DFT results

| compound | system | theory | remark | standard ΔG at 25 °C [kJ/mol] |
|---|---|---|---|---|
| the aqueous conversion of [ZrCl2(OH)3(H2O)]⁻ (octahedral, singlet) to [ZrCl2(OH)3]⁻ (trigonal bipyramidal, singlet) | balanced by liquid water | PBE0-D3(BJ)/SMD//B3LYP-D4 with no outer waters | not checked against measurements | 8.2 |
| aqueous conversion of [Hf(H3SiO4)(OH)4(H2O)]⁻ (octahedral, singlet, ligand bound by 1 O, protonated at O ×3) to [Hf(H3SiO4)(OH)4]⁻ (trigonal bipyramidal, singlet, ligand bound by 1 O, protonated at O ×3) | balanced by liquid water; ligand, in any protonation state: silicate | PBE0-D3(BJ)/SMD//B3LYP-D4 with no outer waters | not checked against measurements | 2.6 |
| aqueous conversion of [HfF3(OH)(H2O)2] (octahedral, singlet) to [HfF3(OH)(H2O)3] (capped octahedral, singlet) | equation balanced using liquid H2O | LC-ωPBE-D3(BJ)/SMD//B3LYP-D4 with no outer waters | not checked against measurements | 36.0 |
| aqueous conversion of [FeCl2(H2O)4] (octahedral, quintet) to [FeCl2(H2O)3] (trigonal bipyramidal, quintet) | equation balanced using liquid H2O | ωB97M-V/SMD//B3LYP-D4 with 12 explicit outer waters and a learned potential's vibrations | not checked against measurements; unsure by about 10 kJ/mol | 21.0 |
| aqueous conversion of [Y(C6H5O7)(H2O)5] (dodecahedral, singlet, ligand bound by 1 alcohol OH and 2 carboxyl O, protonated at coordinated alcohol O) to [Y(C6H5O7)(H2O)4] (capped trigonal prismatic, singlet, ligand bound by 1 alcohol OH and 2 carboxyl O, protonated at coordinated alcohol O) | balanced by liquid water; ligand, in any protonation state: citrate | PBE0-D3(BJ)/SMD//B3LYP-D4 with no outer waters | not checked against measurements | 8.3 |
| aqueous conversion of [Ba(OH)(H2O)7]⁺ (distorted dodecahedral, singlet) to [Ba(OH)(H2O)6]⁺ (capped octahedral, singlet) | equation balanced using liquid H2O | r2SCAN-D4/SMD//B3LYP-D4 with no outer waters | not checked against measurements | 3.6 |
| aqueous conversion of [WO(HO2)(H2O2)(O2)(OH)] (roughly pentagonal bipyramidal, singlet, ligand bound by 3 O and 2 OH, protonated at O and coordinated O ×2) to [WO(H2O2)(O2)2(H2O)] (pentagonal bipyramidal, singlet, ligand bound by 4 O and 1 OH, protonated at O and coordinated O) | balanced by liquid water; ligand, in any protonation state: peroxide | PBE0-D3(BJ)/SMD//B3LYP-D4 with no outer waters | not checked against measurements | 8.6 |
| the aqueous conversion of [Cu(H2NSO3)(H2O)3] (roughly tetrahedral, singlet, ligand bound by 1 amide N) to [Cu(H2NSO3)(H2O)2] (T-shaped, singlet, ligand bound by 1 amide N) | balanced by liquid water; ligand, in any protonation state: sulfamate | ωB97M-V/SMD//B3LYP-D4 with no outer waters | not checked against measurements | -5.1 |
| transformation of the singlet [Hf(OH)5(H2O)]⁻ octahedron into the singlet [Hf(OH)5]⁻ trigonal bipyramid with water as solvent | equation balanced using liquid H2O | LC-ωPBE-D3(BJ)/SMD//B3LYP-D4 with no outer waters | not checked against measurements | 2.4 |
| transformation of the singlet [SiF4(OH)(H2O)]⁻ octahedron into the singlet [SiF4(OH)]⁻ trigonal bipyramid with water as solvent | equation balanced using liquid H2O | ωB97M-V/SMD//B3LYP-D4 with 12 explicit outer waters and a learned potential's vibrations | not checked against measurements; unsure by about 10 kJ/mol | 11.0 |
| aqueous conversion of [Co(NO3)2(H2O)3] (octahedral, quartet, ligand bound by 3 O) to [Co(NO3)2(H2O)4] (octahedral, quartet, ligand bound by 2 O) | balanced by liquid water; ligand, in any protonation state: nitrate | ωB97M-V/SMD//B3LYP-D4 with 12 explicit outer waters and a learned potential's vibrations | not checked against measurements; unsure by about 10 kJ/mol | 2.0 |
| aqueous conversion of [TiO(C3H2O4)(H2O)3] (distorted octahedral, singlet, ligand bound by 2 carboxyl O) to [Ti(C3H2O4)(OH)2(H2O)2] (octahedral, singlet, ligand bound by 2 carboxyl O) | balanced by liquid water; ligand, in any protonation state: malonate | PBE0-D3(BJ)/SMD//B3LYP-D4 with no outer waters | not checked against measurements | -7.2 |
| the aqueous conversion of [Zr(C2H5O7P2)(OH)(H2O)4] (dodecahedral, singlet, ligand bound by 3 phosphoryl O, protonated at alcohol O and phosphoryl O) to [Zr(C2H6O7P2)(OH)2(H2O)2] (octahedral, singlet, ligand bound by 2 phosphoryl O, protonated at alcohol O and phosphoryl O ×2) | balanced by liquid water; ligand, in any protonation state: 1-hydroxyethane-1,1-diphosphonate | PBE0-D3(BJ)/SMD//B3LYP-D4 with no outer waters | not checked against measurements | -19.4 |
| aqueous conversion of [TiCl2(H2O)4]²⁺ (octahedral, singlet) to [TiCl2(H2O)5]²⁺ (pentagonal bipyramidal, singlet) | equation balanced using liquid H2O | LC-ωPBE-D3(BJ)/SMD//B3LYP-D4 with no outer waters | not checked against measurements | 30.2 |
| the aqueous conversion of [VO(C2H5NO2)(OH)2(H2O)2]⁺ (distorted octahedral, singlet, ligand bound by 1 carboxyl O, protonated at amine N) to [VO(C2H5NO2)(OH)2]⁺ (tetrahedral, singlet, ligand bound by 1 carboxyl O, protonated at amine N) | balanced by liquid water; ligand, in any protonation state: glycinate | LC-ωPBE-D3(BJ)/SMD//B3LYP-D4 with no outer waters | not checked against measurements | -14.3 |
| the aqueous conversion of [GaF5]²⁻ (trigonal bipyramidal, singlet) to [GaF5(H2O)]²⁻ (octahedral, singlet) | balanced by liquid water | PBE0-D3(BJ)/SMD//B3LYP-D4 with no outer waters | not checked against measurements | 17.2 |